r²SCAN on HSE06 geometries gives the H–P complex (Hᵢ–P_Si) in quartz (SiO₂) (P3₂21) (charge -1, spin 1/2, about C1 symmetry, nucleus: O with 1 Si at 1.59 Å and 1 P at 1.77 Å, 1.77 Å from the atom with the most spin) (remark: this charge is never the stable one) an eQV_zz/h at the ¹⁷O nucleus of -6.61 MHz and a Voronoi atomic spin population ρ of 0.098 electrons.